First-principles data

tetragonal Mg4ZrGeO8 (I-4, no. 82) by PBEsol => formation energy from the elements -2.64 eV atom⁻¹
Co (Fm-3m), (110) surface, 9.8 Å film by PBEsol (remark: doubtful: it includes the strain energy of another functional's geometry) => specific surface energy 3.39 J m-2 [expt.: Co (Fm-3m): mean surface energy 1.95 J/m² (solid-vapour, near melting point)]
monoclinic Zn2SnSiN4 (Pc, no. 7) by PET-OMAD-S (machine-learned potential) => B_0 166 GPa
Ge2SiH, two-dimensional (2D) nanosheet by PBEsol => unit cell dimension a 6.855 Å, length of lattice vector b 6.855 Å, thickness between the outermost atoms 10.33 Å